In2ErTlBr6 (R3) by r2SCAN+rVV10 -> m_e* (∥ ab) 1.8 m₀, electron effective mass along c 0.79 m₀
UTl3Ge2Se6 (C2/m) by r2SCAN+rVV10 -> m_e*[010] 1.9 m₀, electron effective mass m_e* at 2° from a 2.0 m₀, electron m* at 2° relative to the a–b plane normal 20 m₀
ScAgCaTe3 (C2/m) by r2SCAN+rVV10 -> electron effective mass along c 0.35 m₀, m_e*[010] 0.36 m₀, effective mass of electrons normal to the (100) plane 1.2 m₀
VTl2Br5Cl (I4mm) by r2SCAN+U+rVV10 -> m_e* (∥ ab) 2.7 m₀, electron effective mass along c 1.8 m₀
PdNiY2O6 (P21/c) by r2SCAN+U -> m_e*[010] 2.6 m₀, electron effective mass m_e* at 12° from a 8.5 m₀, electron m* at 12° relative to the a–b plane normal 18 m₀
Mn2CaPN (Cmcm) by r2SCAN meta-GGA -> electron effective mass along c 0.59 m₀, m_e*[100] 1.2 m₀, m_e*[010] 9.8 m₀
Na3LiBi2O6 (C2/m) by r2SCAN meta-GGA -> m_e*[010] 1.5 m₀, electron mass in a direction 20° away from the perpendicular to the b–c plane 3.4 m₀
Rb2BrF (P4/nmm) by r2SCAN+rVV10 -> m_e* (∥ ab) 0.42 m₀, electron effective mass along c 0.57 m₀
SnMgTeO6 (P-31c) by r2SCAN meta-GGA -> m_e* (∥ ab) 0.31 m₀, electron effective mass along c 0.29 m₀
CrSb2S4Br (C2/m) by r2SCAN+rVV10 -> m_e*[010] 1.1 m₀, electron m* at 14° relative to the a–b plane normal 1.3 m₀, electron effective mass m_e* at 14° from a 2.3 m₀
Cs2CuAl3F12 (R-3m) by r2SCAN meta-GGA -> m_e* (∥ ab) 0.54 m₀, electron effective mass along c 0.56 m₀
MgTl3Li3Cl8 (R-3m) by r2SCAN+rVV10 -> m_e* (∥ ab) 0.41 m₀, electron effective mass along c 0.52 m₀
PtF3 (R-3) by r2SCAN meta-GGA -> m_e* (∥ ab) 3.0 m₀, electron effective mass along c 3.4 m₀
PuBeRbSe3 (P21/m) by r2SCAN+rVV10 -> m_e*[010] 7.8 m₀
BaYbCo4O7 (Cc) by r2SCAN+U -> m_e*[010] 14 m₀, m_e*[100] 36 m₀
Sr7H12Cl2 (P-6) by r2SCAN meta-GGA -> m_e* (∥ ab) 4.8 m₀, electron effective mass along c 1.7 m₀
Mn2NaRb3Br8 (P-3m1) by r2SCAN+U+rVV10 -> m_e* (∥ ab) 0.49 m₀, electron effective mass along c 0.46 m₀
Co2MgKCl8 (P-1) by r2SCAN+U+rVV10 -> electron m* at 17° relative to the a–b plane normal 8.6 m₀, effective electron mass along a direction 14° from [010] 13 m₀
RuCoLaSrO6 (Pc) by r2SCAN+U -> electron effective mass m_e* at 10° from c 9.9 m₀, m_e*[010] 23 m₀, electron mass in a direction 10° away from the perpendicular to the b–c plane 25 m₀
K2UB2O6 (R-3m) by r2SCAN+U -> m_e* (∥ ab) 2.1 m₀, electron effective mass along c 3.4 m₀
NiGeSbO6 (P-31c) by r2SCAN+U -> m_e* (∥ ab) 5.8 m₀, electron effective mass along c 6.5 m₀
AcCeNa2Te4 (P2/m) by r2SCAN+rVV10 -> m_e*[010] 12 m₀, electron effective mass m_e* at 5° from c 35 m₀
CsRb2K2ReO6 (C2/m) by r2SCAN meta-GGA -> effective mass m_n* for electrons 8° away from [10−1] 1.0 m₀, effective mass m_n* for electrons 8° away from [101] 1.2 m₀, m_e*[010] 2.4 m₀
Ba2Cu2USe5 (C2/m) by r2SCAN+rVV10 -> m_e*[010] 2.7 m₀, electron m* at 11° relative to the a–b plane normal 8.8 m₀, electron effective mass m_e* at 11° from a 23 m₀
Be2Li2RbH7 (Pnma) by r2SCAN meta-GGA -> m_e*[010] 0.56 m₀, electron effective mass along c 0.74 m₀, m_e*[100] 0.91 m₀
InRbH2 (Pnma) by r2SCAN meta-GGA -> m_e*[010] 0.090 m₀, electron effective mass along c 2.9 m₀, m_e*[100] 4.0 m₀
AsO2 (P-1) by r2SCAN+rVV10 -> electron m* at 16° relative to the a–b plane normal 0.66 m₀, effective electron mass along a direction 16° from [010] 1.5 m₀, electron effective mass m_e* at 2° from a 2.3 m₀
Ba2NF (R-3m) by r2SCAN meta-GGA -> m_e* (∥ ab) 0.57 m₀, electron effective mass along c 0.56 m₀
C11H14N2O5 (P21) by r2SCAN+rVV10 -> m_e*[100] 1.7 m₀, m_e*[010] 3.4 m₀
Ca2PbCuF8 (P-1) by r2SCAN meta-GGA -> effective mass m_n* for electrons 8° away from [1−10] 9.8 m₀, electron m* at 6° relative to the a–b plane normal 16 m₀
KHICl (Pm) by r2SCAN+rVV10 -> effective mass m_n* for electrons 4° away from [101] 0.35 m₀, m_e*[010] 0.46 m₀, effective mass m_n* for electrons 22° away from [10−1] 0.55 m₀
AlAuO2 (R-3m) by r2SCAN meta-GGA -> m_e* (∥ ab) 1.2 m₀, electron effective mass along c 0.29 m₀